Computed values

With DFT (LDA), we obtain for a rutile cell of 16 TiO₂ formula units in which 1 In and 1 Ta occupy Ti sites (lowest arrangement found, stress-free, space group Cm, the ideal rutile cell's axes a ≤ b, single domain at 0 K and fixed strain) (remark: the same calculation in r2SCAN+rVV10 missed its lab check; the rutile cell can't hold a distortion that may lower it; functionals disagree on how polar it is; the cell is polar, so this may be a frozen ferroelectric's response; undoped rutile TiO2 comes out much too soft) a lowest principal value of the static dielectric constant κ of 226, a median eigenvalue of the static permittivity tensor εs of 229 and a highest principal value of the static permittivity tensor of 1020. Calculations on anatase TiO2 with 1 Al for Ti and 1 V for Ti in 16 formula units (lowest arrangement found, stress-free, space group Pm, the ideal anatase cell's axes a ≤ b, single domain at 0 K and fixed strain) with DFT-PBEsol (remark: the same calculation in r2SCAN+rVV10 missed its lab check; the cell is polar, so this may be a frozen ferroelectric's response) yield a lowest principal value of the static dielectric constant κ of 30.9, a median eigenvalue of the static permittivity tensor εs of 53.2 and a highest principal value of the static permittivity tensor of 68.4. Calculations on a rutile cell of 16 TiO₂ formula units in which 1 Er and 1 Ta occupy Ti sites (lowest arrangement found, stress-free, space group Cm, the ideal rutile cell's axes a ≤ b, single domain at 0 K and fixed strain) with r2SCAN+rVV10 with PBEsol's Born charges and ε∞ (remark: this method missed its lab check; the rutile cell can't hold a distortion that may lower it; a very soft mode makes the permittivity uncertain along one axis; functionals disagree on how polar it is; the cell is polar, so this may be a frozen ferroelectric's response; undoped rutile TiO2 comes out much too soft) yield a lowest principal value of the static dielectric constant κ of 243, a median eigenvalue of the static permittivity tensor εs of 357 and a highest principal value of the static permittivity tensor of 650. With r2SCAN+rVV10 with PBEsol's Born charges and ε∞, we obtain for Cd-alloyed BaZrO₃ perovskite with 1 Cd on the Ba sublattice per 8 formula units (stress-free, space group Pm, pseudocubic axes a ≤ b ≤ c, single domain at 0 K and fixed strain) (remark: this method missed its lab check; the cell is polar, so this may be a frozen ferroelectric's response) a lowest principal value of the static dielectric constant κ of 35.1, a median eigenvalue of the static permittivity tensor εs of 38.6 and a highest principal value of the static permittivity tensor of 39.7. Calculations on perovskite BaTiO3 with 1 In for Ti and 1 Nb for Ti in 8 formula units (lowest arrangement found, stress-free, space group Cm, pseudocubic axes a ≤ b ≤ c, single domain at 0 K and fixed strain) with r2SCAN+rVV10 with PBEsol's Born charges and ε∞ (remark: this method missed its lab check; the cell is polar, so this may be a frozen ferroelectric's response) yield a lowest principal value of the static dielectric constant κ of 25.6, a median eigenvalue of the static permittivity tensor εs of 56.6 and a highest principal value of the static permittivity tensor of 71.9. Calculations on (K,Ta)-substituted perovskite BaTiO₃ with 2 K_Ba and 2 Ta_Ti in a 8-f.u. cell (one quasi-random cell, stress-free, space group Cm, pseudocubic axes a ≤ b ≤ c, single domain at 0 K and fixed strain) with r2SCAN+rVV10 with PBEsol's Born charges and ε∞ (remark: this method missed its lab check; the cell is polar, so this may be a frozen ferroelectric's response) yield a lowest principal value of the static dielectric constant κ of 36.1, a median eigenvalue of the static permittivity tensor εs of 63.0 and a highest principal value of the static permittivity tensor of 80.7. Calculations on anatase TiO₂ with 4 Ti replaced by V and 1 Ti vacancy per 12 f.u. (lowest arrangement found, stress-free, space group P1, the ideal anatase cell's axes a ≤ b, single domain at 0 K and fixed strain) with DFT-PBEsol (remark: the same calculation in r2SCAN+rVV10 missed its lab check; the cell is polar, so this may be a frozen ferroelectric's response) yield a lowest principal value of the static dielectric constant κ of 25.0, a median eigenvalue of the static permittivity tensor εs of 48.4 and a highest principal value of the static permittivity tensor of 82.1. With r2SCAN+rVV10 with PBEsol's Born charges and ε∞, we obtain for TiO₂ (rutile, 8 f.u.) with Zn-for-Ti substitution (×1) and interstitial Zn (×1) (lowest arrangement found, stress-free, space group P1, the ideal rutile cell's axes a ≤ b, single domain at 0 K and fixed strain) (remark: this method missed its lab check; functionals give different forms of the rutile cell; a very soft mode makes the permittivity uncertain along one axis; functionals disagree over twofold along one direction; functionals disagree on whether it's polar; the cell is polar, so this may be a frozen ferroelectric's response; undoped rutile TiO2 comes out much too soft) a lowest principal value of the static dielectric constant κ of 62.3, a median eigenvalue of the static permittivity tensor εs of 94.1 and a highest principal value of the static permittivity tensor of 228. With DFT (LDA), we obtain for Sn-alloyed SrHfO₃ perovskite with 6 Sn on the Hf sublattice per 8 formula units (one quasi-random cell, stress-free, space group P-1, pseudocubic axes a ≤ b ≤ c, single domain at 0 K and fixed strain) (remark: the same calculation in r2SCAN+rVV10 missed its lab check) a lowest principal value of the static dielectric constant κ of 16.7, a median eigenvalue of the static permittivity tensor εs of 18.3 and a highest principal value of the static permittivity tensor of 18.9. Calculations on 16-formula-unit rock-salt MgO supercell with 2 Hf_Mg and 2 V_Mg (lowest arrangement found, stress-free, space group C2/m, pseudocubic axes a ≤ b ≤ c, single domain at 0 K and fixed strain) with DFT-PBEsol (remark: the same calculation in r2SCAN+rVV10 missed its lab check; r2SCAN+rVV10 misses the rise in permittivity seen in real (Be,Mg)O films) yield a lowest principal value of the static dielectric constant κ of 10.2, a median eigenvalue of the static permittivity tensor εs of 13.9 and a highest principal value of the static permittivity tensor of 15.2. Calculations on rutile TiO2 with 1 La for Ti and 1 Cl for O in 16 formula units (lowest arrangement found, stress-free, space group Cm, the ideal rutile cell's axes a ≤ b, single domain at 0 K and fixed strain) with DFT-PBEsol (remark: the same calculation in r2SCAN+rVV10 missed its lab check; the rutile cell can't hold a distortion that may lower it; a very soft mode makes the permittivity uncertain along one axis; functionals disagree on whether it's polar; the cell is polar, so this may be a frozen ferroelectric's response; its symmetry isn't settled; undoped rutile TiO2 comes out much too soft) yield a lowest principal value of the static dielectric constant κ of 30.6, a median eigenvalue of the static permittivity tensor εs of 99.2 and a lower bound on the highest principal static permittivity of 230. Calculations on perovskite BaZrO3 with 1 Zn for Zr and 2 La for Ba in 8 formula units (lowest arrangement found, stress-free, space group P1, pseudocubic axes a ≤ b ≤ c, single domain at 0 K and fixed strain) with DFT (LDA) (remark: the same calculation in r2SCAN+rVV10 missed its lab check; the cell is polar, so this may be a frozen ferroelectric's response) yield a lowest principal value of the static dielectric constant κ of 36.3, a median eigenvalue of the static permittivity tensor εs of 37.5 and a highest principal value of the static permittivity tensor of 47.3.